[HSE06] monoclinic RhCa2Na3O6 (C2/m): calculated electronic band gap = 1.76 eV
[GW (G0W0 from r2SCAN)] cubic ordered Mg0.125Zn0.875Se (F-43m): calculated electronic band gap = 2.81 eV
[HSE06] hexagonal Hf3InN2 (P63/mmc): calculated electronic band gap = 0.00 eV
[HSE06] monoclinic PuLa2Na3Se6 (C2/m): calculated electronic band gap = 2.33 eV